Simulation summary

Calculations on Fe5 Ga1 (space group C2/m) (+1.6% uniaxial strain parallel to [010]) with DFT-r2SCAN yield a distance from iron to the furthest atom in its first coordination sphere of 2.965 Å and a mean ε_trans of -0.376 %.